Computed values

ScBiO3(100) in Pnma, 8.8 Å thick / hybrid DFT (HSE06) / specific surface energy 0.87 J/m2
BaZnP(100) in C2/m, 11.4 Å thick / DFT (r2SCAN) / specific surface energy 0.72 J/m2
Sr2PtZn(100) in P21/m, 11.5 Å thick / hybrid DFT (HSE06) (remark: doubtful: it includes the strain energy of another functional's geometry) / specific surface energy 0.49 J/m2
Cr2Hf2C3(001) in C2/m, 4.8 Å thick / HSE03 (remark: doubtful: it includes the strain energy of another functional's geometry) / specific surface energy 1.88 J/m2
Co3Ga2Al(110) in P4/mmm, 8.0 Å thick / PET-OMat-S (machine-learned potential) / specific surface energy 1.58 J/m2
rhombohedral barium cerium oxide(11-20), 9.4 Å thick / DFT (r2SCAN) / specific surface energy 0.87 J/m2
Sc2FeAg(110) in P4/mmm, 8.8 Å thick / PET-OMat-S (machine-learned potential) / specific surface energy 1.29 J/m2
Au2GaSb in I-42d, (110) surface, 8.0 Å film / DFT (r2SCAN) (remark: doubtful: it includes the strain energy of another functional's geometry) / specific surface energy 0.46 J/m2
Hf2Au2In(101) in P42/mnm, 10.2 Å thick / vdW-DF-cx (remark: doubtful: it includes the strain energy of another functional's geometry) / specific surface energy 1.92 J/m2
Cr8Ru in I4/mmm, (110) surface, 18.1 Å film / DFT (PBEsol) / specific surface energy 3.72 J/m2
CoPtCu2(100) in I-4m2, 5.5 Å thick / EAM (force field) / specific surface energy 2.21 J/m2
MgCd4Se2Te3 in Cm, (010) surface, 4.5 Å film / PBEsol+D3(BJ) (remark: doubtful: it includes the strain energy of another functional's geometry) / specific surface energy 0.50 J/m2
YNiAl4Ge2 in R-3m, (11-20) surface, 4.1 Å film / DFT (PBEsol) / specific surface energy 1.32 J/m2
NiAu2In in I4/mmm, (100) surface, 4.0 Å film / DFT (r2SCAN) / specific surface energy 0.90 J/m2
InAlPSb(11-20) in P3m1, 6.4 Å thick / DFT (r2SCAN) / specific surface energy 0.61 J/m2
Zr4CN3(11-20) in P-3m1, 8.0 Å thick / r2SCAN+D3(BJ)-ATM / specific surface energy 2.98 J/m2
Sc3SiSe2(100) in Immm, 7.6 Å thick / DFT (r2SCAN) / specific surface energy 1.25 J/m2
RaAgPoF(100) in P4/nmm, 9.4 Å thick / DFT (r2SCAN) / specific surface energy 0.35 J/m2
La3In2Ga2(010) in C2/m, 6.2 Å thick / DFT (r2SCAN) / specific surface energy 0.97 J/m2
Ba2IrO3(100) in Immm, 7.7 Å thick / SevenNet-0 (machine-learned potential) / specific surface energy 0.57 J/m2
Pt2AgGa2(100) in P4/mbm, 11.1 Å thick / DFT (PBEsol) / specific surface energy 1.66 J/m2
ZrMoSi(010) in Pnma, 3.5 Å thick / PET-OMat-S (machine-learned potential) / specific surface energy 2.27 J/m2
Pt2Pd8Bi in C2/m, (100) surface, 20.7 Å film / hybrid DFT (HSE06) (remark: doubtful: it includes the strain energy of another functional's geometry) / specific surface energy 1.85 J/m2
Ti2VSn(110) in P4/mmm, 11.7 Å thick / HSE03 (remark: doubtful: it includes the strain energy of another functional's geometry) / specific surface energy 1.76 J/m2